Formula	Space group	Case	Method	Remark	Principal ⁴⁷Ti hyperfine value (smallest in size) [MHz]	Principal ⁴⁷Ti hyperfine value (middle in size) [MHz]	Principal ⁴⁷Ti hyperfine value (largest in size) [MHz]	Core-polarization part of the isotropic ⁴⁷Ti hyperfine coupling [MHz]
rutile TiO2	P42/mnm	Mn on Ti's site, charge -1, spin 2, about D2h symmetry, nucleus: Ti with 6 O at 1.89 to 2.00 Å, 2.9 Å from the atom with the most spin, mean of 2 alike	HSE06	hardly checked against measurements for such a metal	-0.77	-0.81	-1.34	0.27